{"formula": "O vacancy near the interface of SiO2 on Si0.75Ge0.25(001) strained to Si", "case": "5.7 Å into the amorphous SiO2 from interface 1, total charge 0, reaction: Si-Si + HF → Si-F + H-Si", "xc": "DFT-r2SCAN", "remark": "one path at one site in one model; the reactants have a lower arrangement; only H's modes are counted; not checked against measurements", "change in forward barrier height due to zero-point energy, for hydrogen [eV]": -0.155, "zero-point correction to the forward migration or reaction barrier for ²H [eV]": -0.110, "zero-point energy correction to the reverse barrier for hydrogen [eV]": -0.110, "ΔZPE of the reverse barrier with deuterium [eV]": -0.078, "ΔE_ZPE (reaction, H) [eV]": -0.045, "change in reaction energy due to zero-point energy, deuterated [eV]": -0.032}